Computed values

When xenotime-type lutetium arsenate (gap: HSE06, wavelength: 355, thickness: 500) is calculated with r2SCAN with independent particles and HSE06's gap, at 355 nm, the n at 355 nm (for ħω < direct E_g) is 1.88 and the birefringence Δn at 355 nm for a photon energy below the direct gap is 0.103.